Computed values

crystal; case; method; remark; log10(R_Cu(111)/R_SiOCH) for uptake at 150 °C; log10(R_Cu(111)/R_SiOCH) for uptake at 250 °C; log10(R_Cu(111)/R_SiOCH) for uptake at 350 °C
bare Cu(111) surface versus a methylated amorphous SiO2 surface used to model SiOCH, with 2.8 Si-CH3 and 1.4 OH per nm²; "initial uptake of pentakis(dimethylamido)tantalum after the inhibitor (dimethylamino)trimethylsilane (100 Pa; a layer with a one-molecule gap in each cell wherever it stays, which leaves SiOCH with none), precursor pressure of 10 Pa"; transition-state theory on optB88-vdW//r²SCAN+rVV10 (no better than guessing on published processes); "r2SCAN+rVV10 missed its lab check on sticking probabilities; first steps on ideal surfaces, not a film's selectivity; one patch of a glass that a learned potential made; the slab may have a lower form; this approach missed its lab check on selectivity; uptake on Cu(111) may be too high"; 0.0; -0.1; -0.5